Calculated properties

| Crystal | Space group | System | Functional | Remark | E_form [eV per atom] |
|---|---|---|---|---|---|
| CoCeGeH | P4/nmm | - | r²SCAN | - | -0.62 |
| PtNiNb2 | Pmm2 | SL with (m, n) = (3, 3) | r²SCAN | - | -0.39 |
| CsRbCu2SSe | Cm | 2 + 2 superlattice | AM05 | doubtful: it includes the strain energy of another functional's geometry | -0.70 |
| GaNi4FeMnSi | P4mm | SL with (m, n) = (2, 2) | MACE-MPA-0 (machine-learned potential) | - | -0.31 |
| RuFeSi4 | Pmma | SL with (m, n) = (2, 2) | PBEsol | - | -0.48 |
| Sc2Fe2CoAl | C2/m | - | rMS-RPBEl | doubtful: it includes the strain energy of another functional's geometry | -0.33 |
| Ga2CuNi3TiHf | P3m1 | SL with (m, n) = (1, 1) | r²SCAN | - | -0.51 |
| In2ZnCu4Mn | P4/mmm | - | AM05 | doubtful: it includes the strain energy of another functional's geometry | 0.05 |
| Ni3Ba | R-3m | - | MS-PBEl | doubtful: it includes the strain energy of another functional's geometry | 0.06 |
| IrRuGaTi | F-43m | SL with (m, n) = (1, 1) | SevenNet-l3i5 (machine-learned potential) | - | -0.76 |
| La2AlFeO6 | R-3m | 2 + 2 superlattice | r²SCAN | doubtful: it includes the strain energy of another functional's geometry | -3.08 |
| BaCdBiH | P4/nmm | - | PBEsol | - | -0.53 |
| In2O | - | ultrathin sheet | rev-vdW-DF2 | - | -0.70 |
| Ir2SiGeP2 | Pm | 1 + 1 superlattice | PBEsol | - | -0.59 |
| HfTiV6 | P4mm | 1 + 1 superlattice | r2SCAN+D3(BJ) | - | 0.06 |
| Ni2ZrHfSi4 | P4mm | - | LDA | doubtful: it includes the strain energy of another functional's geometry | -0.73 |
| GaNiIrLi | F-43m | - | vdW-DF2 | doubtful: it includes the strain energy of another functional's geometry | -0.27 |
| Fe2CoNi2Ir7 | Cmm2 | 2 + 2 superlattice | r²SCAN | doubtful | 0.00 |
| Ga2Co3Fe | Cmmm | - | SCAN+rVV10 | doubtful: it includes the strain energy of another functional's geometry | -0.26 |
| CoFe3 | Pmmn | - | r²SCAN | doubtful: it relaxed to a cell whose proportions differ from the given one's by over 8% | 0.06 |
| InAlRh2 | Fm-3m | SL with (m, n) = (1, 1) | r2SCAN+rVV10 | - | -0.75 |
| Pb3Fe2Mn4Ge3 | Pmmm | SL with (m, n) = (1, 1) | PET-OMat-S (machine-learned potential) | - | 0.14 |
| Al2AuAgS4 | P3m1 | SL with (m, n) = (1, 1) | RPA@r2SCAN | - | -0.88 |
| Sn2Ca2AsP | P4mm | - | HSE06 | - | -0.79 |
| Al2IrCoBe8 | P-4m2 | SL with (m, n) = (1, 1) | PBEsol | - | -0.46 |
| SrAt2 | P-3m1 | - | PET-MAD-S 1.6+D3(BJ) (machine-learned potential) | - | -1.75 |
| PtPdFe3 | I4mm | - | r²SCAN | doubtful: it includes the strain energy of another functional's geometry | -0.13 |
| AuCuMg4Sr2 | C2/m | SL with (m, n) = (2, 2) | PET-MAD-S 1.6 (machine-learned potential) | - | -0.30 |
| chalcopyrite AgInS2 | I-42d | - | SCAN | doubtful: it includes the strain energy of another functional's geometry | -0.58 |
| Cu2SnIn | P-3m1 | SL with (m, n) = (4, 4) | r²SCAN | - | 0.00 |
| Y8ON | P-1 | SL with (m, n) = (2, 2) | PBEsol | - | -0.84 |
| Ni2BC | C2/m | SL with (m, n) = (2, 2) | PET-OMat-S (machine-learned potential) | - | 0.17 |